Task: estimate the PBEsol result for tetragonal RaAgPoF (space group P4/nmm).
Answer: atomic volume 26 Å³ per atom

Q: What does HSE06 give for Si substituting for Ga in CaAg3Ga2 (space group P6/mmm) (1 in 12)?
A: The electronic DOS in a window of about ±0.4 eV centered on the Fermi energy is 0.333 states/eV per atom.

Q: What does r2SCAN give for Nb substituting for Zn in chalcopyrite ZnGeP2 (space group I-42d) (1 in 8) (remark: doubtful)?
A: The total spin magnetic moment of the cell is 0.997 Bohr magnetons.

Q: What does SCAN give for Lu replacing Mo (LuMo) (site 1 of 2) in hexagonal MoN (space group P63/mmc) (1-in-16 replacement) (remark: doubtful: it includes the strain energy of another functional's geometry)?
A: The ΔE_sub is -2.3 eV.

Q: What does r2SCAN give for Ti3Ni4Ge2Si2 (space group Immm)?
A: The electronic DOS in a window of about ±0.4 eV centered on the Fermi energy is 0.509 states/eV per atom.

Task: estimate the PBEsol result for tetragonal LuMn2Ge2(100) surface (space group I4/mmm) (film thickness 3.8 Å).
Answer: electronic DOS in a window of about ±0.2 eV centered on the Fermi energy 0.711 states/eV per atom, spin polarisation of the electronic states near the Fermi level -36.57 % and largest on-site spin moment 2.780 Bohr magnetons

Task: estimate the PBEsol result for the (001) surface of Ca4Ir (space group I41/amd) (8.1 Å film).
Answer: electronic DOS in a window of about ±0.4 eV centered on the Fermi energy 0.673 states/eV per atom

Task: estimate the PET-OMAD-S (machine-learned potential) result for GaAlSTe2 (space group Cc).
Answer: Debye temperature ΘD from the average sound velocity 210.9 K

Task: estimate the r2SCAN result for O replacing N (ON) (site 3 of 4) in trigonal Ti2W5C3N4 (space group P3m1) (25% O-doped).
Answer: electronic DOS in a window of about ±0.4 eV centered on the Fermi energy 0.355 states/eV per atom

Q: What does MACE-MPA-0 (machine-learned potential) give for Ba4Si2SeS7 (space group P1)?
A: The atomic volume is 29 Å³ per atom.

Task: estimate the LDA result for trigonal Ga15Al9Se12PS11 (space group P31m) (remark: doubtful).
Answer: largest on-site spin moment 0.045 Bohr magnetons

Q: What does r2SCAN+rVV10 give for rhombohedral BaLaTe2 (space group R-3m)?
A: The electronic DOS in a window of about ±0.2 eV centered on the Fermi energy is 0.497 states/eV per atom and the average electron speed at the Fermi level is 5.132 10⁵ m/s.

Task: estimate the r2SCAN result for a neutral Sn vacancy (VSn) (3-fold site) in triclinic Ca3Pd2Sn3 (space group P-1) (32-atom supercell).
Answer: electronic DOS in a window of about ±0.4 eV centered on the Fermi energy 0.389 states/eV per atom

Task: estimate the r2SCAN result for tetragonal Mg2Rh(110) surface (space group I4/mmm) (film thickness 6.7 Å).
Answer: average nearest-neighbor distance ⟨dNN⟩ 2.631 angstrom, geometric slab thickness excluding atomic radii 4.565 angstrom and shortest interatomic distance 2.569 angstrom

Q: What does HLE16 give for the (101) surface of tetragonal scheelite BiVO4 (space group I41/a) (14.0 Å film)?
A: The E_vac − E_VBM is 7.5 eV.

Q: What does HSE06 give for trigonal WCo4Al(10-10) surface (space group P-3m1) (film thickness 8.0 Å)?
A: The electronic DOS in a window of about ±0.2 eV centered on the Fermi energy is 0.257 states/eV per atom, the spin polarisation of the electronic states near the Fermi level is 10.68 % and the largest on-site spin moment is 2.203 Bohr magnetons.